Simulation summary

Task: estimate the ωB97M-V//ωB97X-D3(BJ) result for an intermediate of the gas-phase ligand exchange Ti(CH3)CpCl2 + Al(CH3)3 → Ti(CH3)2CpCl + Al(CH3)2Cl (singlet, with both the old and the new bonds) (remark: not checked against measurements).
Answer: enthalpy at 298 K with respect to the infinitely separated reactants -20.3 kJ mol⁻¹